Simulation summary

otherwise H-saturated Si(001)(2×1), reaction SiH3* → SiH* + H2(g) (elimination from an adsorbed fragment; the group's H leaves with one of its own H atoms) at the two atoms of one dimer (Si-SiH3 and Si-H), surface cell area 2.36 nm²; r²SCAN+rVV10; zero-point energy correction to the activation energy: -0.09 eV; ZPE contribution to the reaction energy, taken to the separated products: -0.17 eV